Simulation summary

TPSS run on Cu2PtAl3 (P4/mmm) finished: calculated electronic band gap = 0.00 eV
LDA run on tetragonal Ni3P2 (No. 115), under uniaxial strain of +3% in the [100] direction finished: mean density of states in a window of roughly ±0.2 eV centred on EF = 0.742 states/eV per atom
HSE06+D3 run on orthorhombic CClF3 (No. 36), P = 3 GPa (remark: doubtful: two programs disagree under rVV10) finished: minimum distance from C to its nearest neighbors = 1.331 Å, distance from C to its farthest first-shell neighbor = 1.332 Å, relative volume change = -19.74 %
PBEsol+SOC run on tetragonal Ti4CoCu8Al3 (No. 123), P = 16 GPa finished: mean density of states in a window of roughly ±0.4 eV centred on EF = 0.774 states/eV per atom, maximum site-projected spin moment = 1.128 μB, magnitude of the largest atomic orbital magnetic moment = 0.082 μB
PBEsol+SOC run on Ta3TiMn8Al4 (Pm-3m) finished: magnetic moment per atom = 0.56 μ_B/atom
PBEsol run on tetragonal BaVMnP2 (No. 119) (remark: doubtful) finished: density = 5.433 g/cm³, nearest-neighbor distance averaged over all atoms = 2.524 Å, lattice parameter a = 3.780 Å, c-axis lattice parameter = 13.06 Å, mean Ba-site bond distance (CN = 8) = 3.273 Å
r2SCAN run on Mo2Cr3C2 (C2/m), +2.4% uniaxial strain along [100], other dimensions held finished: nearest-neighbor distance averaged over all atoms = 2.102 Å, minimum distance from Cr to its nearest neighbors = 2.020 Å, distance from Cr to its farthest first-shell neighbor = 2.102 Å
PBEsol+DMFT run on orthorhombic MnPb4 (No. 69), under biaxial strain of +2% in the (001) plane (remark: not the ground state) finished: maximum dynamically screened moment of a d shell in the paramagnetic state = 3.582 μB, max. d-shell μ_inst = 3.708 μB
PBEsol run on rhombohedral MgPb4S3Se2 (No. 160) finished: average volume per atom = 32.0 Å3/atom
optB88-vdW run on VTiTaGe3 (Imm2), at 15 GPa finished: average volume per atom = 15.8 Å3/atom
HSE06 run on trigonal Nb2ZrS4Te2 (No. 164) finished: calculated electronic band gap = 0.00 eV
HISS run on tetragonal Y6In3O2 (No. 139) finished: calculated electronic band gap = 0.00 eV
r2SCAN run on Ta5Cr2 (R-3m), -0.75% biaxial strain in the (0001) plane finished: average volume per atom = 16.0 Å3/atom
rev-vdW-DF2 run on SeBr3 (Cm) finished: formation enthalpy = -0.36 eV atom⁻¹
PBEsol run on tetragonal FePt3Cu2 (No. 123) finished: formation enthalpy = -0.13 eV atom⁻¹
r²SCAN+D3(BJ) run on hexagonal TiMo2TaS8 (No. 187), under uniaxial strain of +1.6% in the [1-100] direction finished: mean density of states in a window of roughly ±0.4 eV centred on EF = 0.294 states/eV per atom, E_strained − E_unstrained = 2.506 meV atom⁻¹, σ (uniaxial, tension positive) = 2.909 GPa